r2SCAN molecular dynamics gives the recoil ejection of Cl from the surface of Cl-modified (100) Si (2×1 reconstruction, starting termination of 1 OH + 1 H per dimer, OH on one side of the row only, 0.8 Cl-for-OH substitutions per nm²) (Cl atom 0.14 Å below the topmost atom, with 1 Cl-Si bond to the surface, 4.953 eV recoil along the outward surface normal, 1.18 nm² cell, 0 K, single trajectory) an instantaneous E$_{k}$ of Cl in the surface-normal direction at 10.3 fs of 4.08 eV, an instantaneous E$_{k}$ of Cl in the surface-normal direction at 22.3 fs of 2.87 eV, an instantaneous E$_{k}$ of Cl in the surface-normal direction at 35.8 fs of 1.92 eV, an instantaneous E$_{k}$ of Cl in the surface-normal direction at 53.8 fs of 1.16 eV and an instantaneous E$_{k}$ of Cl in the surface-normal direction at 74.8 fs of 0.84 eV.

r2SCAN molecular dynamics predicts that the recoil ejection of Cl from the surface of Cl/Ru(0001) at a coverage of 7.9 atoms/nm² (outward normal impulse on an outermost chlorine atom bound to the surface via 3 ruthenium neighbors, recoil energy 3.513 eV, one trajectory in a 0.76 nm² simulation cell at 0 K) has an instantaneous E$_{k}$ of Cl in the surface-normal direction at 13.79 fs of 2.74 eV, an instantaneous E$_{k}$ of Cl in the surface-normal direction at 26.2 fs of 1.97 eV, an instantaneous E$_{k}$ of Cl in the surface-normal direction at 44.26 fs of 1.26 eV, an instantaneous E$_{k}$ of Cl in the surface-normal direction at 66.78 fs of 0.81 eV and an instantaneous E$_{k}$ of Cl in the surface-normal direction at 88.73 fs of 0.63 eV.

r2SCAN molecular dynamics gives the recoil ejection of Cl from the surface of initially bare TiN(100), then modified (added Cl: 5.6 per nm²) (kick along the outward normal to the Cl atom, which has 1 Cl-Ti bond to the surface and is outermost, 0.71 nm² cell at 0 K, one trajectory after a recoil of 4.23 eV) an instantaneous E$_{k}$ of Cl in the surface-normal direction at 12.9 fs of 3.21 eV, an instantaneous E$_{k}$ of Cl in the surface-normal direction at 24.48 fs of 2.22 eV, an instantaneous E$_{k}$ of Cl in the surface-normal direction at 40.99 fs of 1.34 eV, an instantaneous E$_{k}$ of Cl in the surface-normal direction at 60.64 fs of 0.84 eV and an instantaneous E$_{k}$ of Cl in the surface-normal direction at 88.71 fs of 0.59 eV.

r2SCAN molecular dynamics predicts that the recoil ejection of Cl from the surface of hydroxylated monoclinic HfO2(-111), with 2.3 terminal OH and 2.3 bridging OH per nm², then modified (OH replaced by Cl: 0.8 per nm²) (outward normal impulse on an outermost chlorine atom bound to the surface via 3 hafnium neighbors, recoil energy 6.254 eV, one trajectory in a 1.31 nm² simulation cell at 0 K) (remark: the fragment may still share charge with the slab where its flight was stopped) has an instantaneous E$_{k}$ of Cl in the surface-normal direction at 8.8 fs of 5.75 eV, an instantaneous E$_{k}$ of Cl in the surface-normal direction at 19.3 fs of 4.88 eV, an instantaneous E$_{k}$ of Cl in the surface-normal direction at 28.3 fs of 4.29 eV, an instantaneous E$_{k}$ of Cl in the surface-normal direction at 38.8 fs of 3.79 eV and an instantaneous E$_{k}$ of Cl in the surface-normal direction at 50.8 fs of 3.38 eV.